DFT results

With r2SCAN+rVV10, we obtain for FrTl3Br8 in P-3m1 a Fr-site Vzz of -17.7 ×10²¹ V/m² and an EFG asymmetry parameter η at the Fr site of 0.00.
With r2SCAN+U, we obtain for MgFeV(P2O7)2 in P1 an average volume per atom of 12.4 Å3/atom.
With r2SCAN+rVV10, we obtain for K3Nd(C2O4)3·3H2O in P-1 a formation energy of -1.62 eV per atom.
With r²SCAN, we obtain for HfVAl2 in P4/mmm an absolute value of eQV_zz/h at the vanadium nucleus of 3.02 MHz, a highest V NQR frequency of 0.647 MHz, an Al-site Vzz of -2.25 ×10²¹ V/m², an EFG asymmetry parameter η at the Al site of 0.60, an absolute value of eQV_zz/h at the aluminum nucleus of 7.96 MHz and a highest Al NQR frequency of 2.25 MHz.
Calculations on Ta6NiRh5 in Immm with r²SCAN yield a Ta 5d partial density of states at the Fermi level per eV per Ta atom of 0.89, a Ni 3d partial density of states at the Fermi level per eV per Ni atom of 0.39 and a Rh 4d partial density of states at the Fermi level per eV per Rh atom of 0.37.
Calculations on Fe4Al13 in C2/m with r²SCAN yield a formation energy of -0.19 eV per atom.
With r²SCAN, we obtain for InGaSn3 in P2_1/m a modulus of elasticity in shear of 7.4 GPa, a modulus of elasticity in tension of 21.0 GPa, a Poisson ratio of 0.41, a volumetric mass density of 6.69 g/cm3, a bulk modulus B of 39.3 GPa and a universal anisotropy factor AU of 2.1.
With r²SCAN, we obtain for Y2ScGa2 in P4/mbm an ε1 at 633 nm of -5.3 and an imaginary dielectric function ε2(633 nm) of 11.
With r2SCAN shifted to the HSE06 gap, we obtain for TbErCF2 in P3m1 a n⊥c (λ = 589 nm) of 3.52 and an index of refraction along c at a wavelength of 589 nm of 2.53.
With r²SCAN, we obtain for La2RuPN in P4/nmm a (ρλ)_max (worst transport axis) of 26.0 ×10⁻¹⁶ Ω m².
With r2SCAN+U, we obtain for NiVO4 in Cm a width of the fully spin-polarized energy window below the VBM of 0.08 eV and an opposite-spin conduction band edge above the CBM of 1.14 eV.
Calculations on LiLa2AgO2Se2 in P-4m2 with r²SCAN yield a calculated min. direct gap of 2.50 eV.